Computed values

Task: estimate the r2SCAN+rVV10 result for Ga₂Ti₇O₆ (space group #12).
Answer: adhesion energy per unit area on Cu(001) calculated with r2SCAN+rVV10 1.95 J/m2, r2SCAN+rVV10 interfacial energy with Cu(001) 1.64 J/m2 and W_ad/W_coh with Cu(001) (r²SCAN+rVV10) 0.48

Q: What does r2SCAN+rVV10 give for DyRu₂Si₂ (space group #139) (partner: Cu(001), face: (1 1 2))?
A: The adhesion energy per unit area on Cu(001) calculated with r2SCAN+rVV10 is 3.46 J/m2, the W_ad/W_coh with Cu(001) (r²SCAN+rVV10) is 0.84 and the r2SCAN+rVV10 interfacial energy with Cu(001) is 1.02 J/m2.

Task: estimate the r2SCAN+rVV10 result for Ta₅N₈F (space group #12) (partner: Cu(001)).
Answer: adhesion energy per unit area on Cu(001) calculated with r2SCAN+rVV10 0.41 J/m2, W_ad/W_coh with Cu(001) (r²SCAN+rVV10) 0.10 and r2SCAN+rVV10 interfacial energy with Cu(001) 2.19 J/m2